Computed values

Within scalar-relativistic r2SCAN, an isolated neutral In–W atom pair (lowest-lying state found, central collision (b = 0), energy in the centre-of-mass frame) (remark: not checked against measurements; lacks spin-orbit coupling, which matters here) is found to have a distance of closest approach (at 1 eV) of 2.148 Å, a distance of closest approach (at 3 eV) of 2.016 Å, a distance of closest approach (at 10 eV) of 1.787 Å, a distance of closest approach (at 30 eV) of 1.528 Å and a distance of closest approach (at 100 eV) of 1.236 Å.
Within scalar-relativistic CCSD(T), an isolated neutral Ni–Mo atom pair (lowest-lying state found, central collision (b = 0), energy in the centre-of-mass frame) (remark: not checked against measurements; a point of its curve is missing) is found to have a distance of closest approach (at 1000 eV) of 0.597 Å.
Within scalar-relativistic CCSD(T), an isolated neutral Mn–Cs atom pair (lowest-lying state found, central collision (b = 0), energy in the centre-of-mass frame) (remark: not checked against measurements; less sure, as one determinant describes the pair poorly) is found to have a distance of closest approach (at 3 eV) of 2.205 Å and a distance of closest approach (at 10 eV) of 1.741 Å.
an isolated neutral Zn–Lu atom pair (lowest-lying state found, central collision (b = 0), energy in the centre-of-mass frame) was studied in scalar-relativistic Hartree-Fock (remark: not checked against measurements), where its distance of closest approach (at 1 eV) equals 2.431 Å, its distance of closest approach (at 3 eV) equals 2.113 Å, its distance of closest approach (at 10 eV) equals 1.713 Å, its distance of closest approach (at 30 eV) equals 1.393 Å, its distance of closest approach (at 100 eV) equals 1.100 Å and its distance of closest approach (at 300 eV) equals 0.864 Å.
an isolated neutral H–Co atom pair (lowest-lying state found, central collision (b = 0), energy in the centre-of-mass frame) was studied in scalar-relativistic Hartree-Fock (remark: not checked against measurements), where its distance of closest approach (at 3 eV) equals 1.085 Å, its distance of closest approach (at 10 eV) equals 0.847 Å, its distance of closest approach (at 30 eV) equals 0.623 Å, its distance of closest approach (at 100 eV) equals 0.4252 Å, its distance of closest approach (at 300 eV) equals 0.2827 Å and its distance of closest approach (at 1000 eV) equals 0.155 Å.
an isolated neutral P–La atom pair (lowest-lying state found, central collision (b = 0), energy in the centre-of-mass frame) was studied in scalar-relativistic Hartree-Fock (remark: not checked against measurements), where its distance of closest approach (at 1 eV) equals 2.021 Å, its distance of closest approach (at 3 eV) equals 1.899 Å, its distance of closest approach (at 10 eV) equals 1.683 Å, its distance of closest approach (at 30 eV) equals 1.436 Å, its distance of closest approach (at 100 eV) equals 1.133 Å and its distance of closest approach (at 300 eV) equals 0.833 Å.
Within scalar-relativistic Hartree-Fock, an isolated neutral Ni–Ta atom pair (lowest-lying state found, central collision (b = 0), energy in the centre-of-mass frame) (remark: not checked against measurements) is found to have a distance of closest approach (at 300 eV) of 0.849 Å, a distance of closest approach (at 1000 eV) of 0.644 Å and a distance of closest approach (at 3000 eV) of 0.4691 Å.
an isolated neutral Kr–Pb atom pair (lowest-lying state found, central collision (b = 0), energy in the centre-of-mass frame) was studied in scalar-relativistic CCSD(T) (remark: not checked against measurements), where its distance of closest approach (at 300 eV) equals 0.978 Å, its distance of closest approach (at 1000 eV) equals 0.723 Å and its distance of closest approach (at 3000 eV) equals 0.524 Å.